LaNi2B2C (I4/mmm), neutral B vacancy, relative to the pure elements, supercell of 30 atoms
functional: DFT (PBE)
remark: doubtful: it includes the strain energy of another functional's geometry
energy of formation: 2.85 eV

GaBP2 (R3m), neutral P vacancy (next to 3 B and 1 Ga), in-plane biaxial strain of +1%, (0001) orientation (pseudocubic {111}), 28-atom simulation cell, elemental phases as reference
functional: DFT (PBE)
energy of formation: 3.16 eV

Ru2PSb (Pmn21), neutral P vacancy, 32-atom cell, from the pure elements
functional: MACE-MPA-0 (machine-learned potential)
energy of formation: 3.11 eV

Pb4S2SeTe (P-1), neutral Se vacancy, relative to the pure elements, supercell of 32 atoms
functional: DFT (PBE)
remark: doubtful: it includes the strain energy of another functional's geometry
energy of formation: 1.97 eV